Computed values

When a substitutional Mg impurity at the In site (MgIn) (3-fold site) in Ba-Ag-In compound Ba2AgIn2 (space group C2/m) (1 in 12) is calculated with r2SCAN meta-GGA, the a-axis length is 12.75 Å, the length of lattice vector b is 5.352 Å, the unit cell dimension c is 10.32 Å, the average nearest-neighbor distance at the 3-coordinate dopant site is 2.893 Å and the change in cell volume per atom is -0.104 %.
When a (101)-oriented surface of Z-phase NbCrN (8.3 Å film) is calculated with HSE06 hybrid DFT, the calculated VBM–CBM gap is 0.00 eV.
When Hf3 S2 Se2 Te2 (space group C2) is calculated with r²SCAN+D3(BJ), the a-axis length is 6.537 Å, the length of lattice vector b is 11.32 Å and the unit cell dimension c is 6.534 Å.
We ran HSE06 hybrid DFT on neutral antisite Pb on the Cd sublattice (PbCd) in a sheet of Cd1 Pb3 S1 Se3 (32-atom cell) (remark: doubtful) and found that its electron affinity (EA) is 3.06 eV.
We ran r²SCAN+D3(BJ) on a freestanding sheet of S2 Sb6 Se2 Te5 (space group C2/m) (2 layers) and found that its ionization potential (IP) is 5.08 eV.
When a (11-20)-oriented surface of ordered MnCoSi0.5Ge0.5 (space group P-6m2) (6.0 Å film) is calculated with r2SCAN meta-GGA (remark: doubtful: it includes the strain energy of another functional's geometry), the surface energy per unit area is 1.71 J m-2.
When the neutral Te vacancy (VTe) (site 4 of 5) in Cd5 Mg1 S1 Te5 (space group P3m1) (36-atom cell, from the pure elements) is calculated with r2SCAN meta-GGA, the E_form is 2.98 eV.
When a (010)-oriented surface of Ta3Nb2VC6 (tantalum niobium vanadium carbide) (space group C2/m) (9.3 Å film) is calculated with r²SCAN+SOC, the WF is 3.75 eV.